First-principles data

## AgAsO3 (R-3)
r2SCANh results
net spin moment: 0.00 μB/atom

## KPbAlO4 (I-4)
PBE results
net spin moment: 0.00 μB/atom

## MAX-phase Ti2AlN
PBE results
net spin moment: 0.00 μB/atom

## Sc3CNCl2 (P3m1)
r2SCAN+rVV10 results
net spin moment: 0.00 μB/atom

## KTi2F6 (P4/nmm)
r2SCAN+U results
net spin moment: 0.33 μB/atom

## Rb2O2 (Pnma)
r2SCAN results
net spin moment: 0.00 μB/atom

## LiHo(CN2)2 (Pnma)
r2SCAN+rVV10 results
remark: 4f moments left out
net spin moment: 0.00 μB/atom

## Ba2CoTaSe6 (P-3m1)
r2SCAN results
net spin moment: 0.00 μB/atom

## TmCu3Ag2 (R3m)
r2SCAN results
remark: 4f moments left out
net spin moment: 0.00 μB/atom

## BCl3 (P63/m)
r2SCAN+D4 results
net spin moment: 0.00 μB/atom

## Gd6C2O5 (C2/m)
PBE results
net spin moment: 1.08 μB/atom

## Ca2Ga3Al (P3m1)
r2SCAN results
net spin moment: 0.00 μB/atom

## Eu3Mg (Immm)
r2SCAN results
net spin moment: 5.93 μB/atom

## Ru3Sn7 (Im-3m)
PBE results
net spin moment: 0.00 μB/atom

## Na2Ti3O7 (P21/m)
r2SCAN results
net spin moment: 0.00 μB/atom

## MnFeCoAs (I41/amd)
r2SCAN results
net spin moment: 0.00 μB/atom